DFT results

formula, symmetry, system, method, remark, result
Sc2AlNbO7(010), Cm, t_film = 8.9 Å, vdW-DF3-opt1, doubtful: it includes the strain energy of another functional's geometry, E_surf 1.38 J/m^2
InBi2Se4, R-3m, -, DFT (LDA), -, mean density of states in a window of roughly ±0.2 eV centred on EF 0.615 states/eV per atom
BeZnCd8S4Te6, Pm, -, DFT-r2SCAN, -, effective mass of electrons 0.12 m0
Ag3Cu2, I4/mmm, -, r²SCAN+D4, -, mean density of states in a window of roughly ±0.2 eV centred on EF 0.274 states/eV per atom
ZrGeO4 (zirconium germanate), I4_1/amd, "(110) surface, t_film = 9.5 Å", DFT-PBEsol, -, E_surf 1.14 J/m^2
GeAsSe, C2/m, "sheet, 5-layer", optB86b-vdW, -, CBM depth below vacuum 4.49 eV
AgCu4, I4/mmm, "Ni substituting for Cu (next to 12 Cu), 1 in 20", r²SCAN+rVV10, -, substitutional energy 0.05 eV
Mn3FeNi2(110), P4/mmm, t_film = 6.0 Å, DFT-r2SCAN, doubtful, E_surf 2.11 J/m^2
MgPbF6(11-20), R-3, t_film = 13.3 Å, HSE12, -, ionization potential 11.26 eV
Ta4NbCN4, P3m1, "Mo_{Nb}, 1 out of 4", DFT-PBEsol, -, substitutional energy 0.36 eV
In4Al3As7, Imm2, "Te_{As} (next to 3 Al and 1 In), 1 out of 14", DFT-HSE06, doubtful, substitutional energy 1.16 eV
BaLa4, I4/mmm, -, DFT-HSE06, -, mean density of states in a window of roughly ±0.4 eV centred on EF 1.253 states/eV per atom
Au2In(101), I4/mcm, t_film = 11.4 Å, DFT-PBEsol, -, mean density of states in a window of roughly ±0.2 eV centred on EF 0.416 states/eV per atom
Ga5Al3P5As3, P1, "V_{Ga}^× (site 2 of 5), 32-atom cell, chemical potentials of the pure elements", DFT-HSE06, doubtful: it includes the strain energy of another functional's geometry, defect formation energy 3.09 eV
Ge3Si2C, P3m1, "Ga_{Si} (site 1 of 2), 1 out of 18", vdW-DF3-opt2, -, mean density of states in a window of roughly ±0.4 eV centred on EF 0.097 states/eV per atom
Y2TeS, R3m, -, WC, -, mean density of states in a window of roughly ±0.2 eV centred on EF 0.189 states/eV per atom; mean magnitude of the group velocity on the Fermi surface 3.120 10⁵ m/s
La2Ir3Ga, R-3m, "Pt_{Ir}, 1 out of 12", optB88-vdW, -, mean density of states in a window of roughly ±0.4 eV centred on EF 0.544 states/eV per atom
Al3B2As5, I-4m2, "V_{Al}^× (site 1 of 2), 50-atom cell, chemical potentials of the pure elements", DFT-r2SCAN, -, defect formation energy 2.72 eV
Ni8PdAuSn2, P-1, -, DFT-r2SCAN, -, computed bandgap 0.00 eV
Ca2Mg3Ga, R-3m, "Zn_{Ga}, 1 out of 4", OFR2, doubtful: it includes the strain energy of another functional's geometry, substitutional energy 0.38 eV
Au7In6Sn2, R3, "Sb substituting for Sn (10-fold site), 1 in 4", OFR2, -, mean density of states in a window of roughly ±0.4 eV centred on EF 0.371 states/eV per atom
Ru2CuAl3(010), Cmmm, t_film = 18.7 Å, BEEF-vdW, -, workfunction 4.92 eV
Rb2CoSe2, Ibam, -, DFT-r2SCAN, not the ground state, max. atomic spin moment ms 2.457 Bohr magnetons
Zr2TaFe(110), P4mm, t_film = 4.4 Å, DFT-r2SCAN, -, computed bandgap 0.00 eV